Calculated properties

At the r²SCAN level, an O atom (bonded to 3 In and 1 Ga; 2.65 Å from the defect) at an O vacancy holding two H (charge +2; as one H on metal and a hydroxyl; the missing O was bonded to 2 In and 1 Zn; nearest metals In at 2.0 Å, In at 2.3 Å, Zn at 2.7 Å, Ga at 3.4 Å and Ga at 3.6 Å) in amorphous form of InGaZnO4 (remark: such values missed their lab check; a learned potential made the glass; the structure isn't a minimum in HSE06) shows a ¹⁷O quadrupole coupling C_Q (eQV_zz/h) of 1.97 MHz and a η (EFG) of 0.55.